DFT results

elementary step CH$_3$C(CH$_2$)CHC(CH$_2$)(CH$_3$)O* + * → CH$_3$C(CH)CH$_2$* + CH$_3$C(CH$_2$)O* on Ru(10$\bar{1}$5)
functional: RPBE//rev-vdW-DF2
activation barrier from the adsorbed reactant: 0.75 eV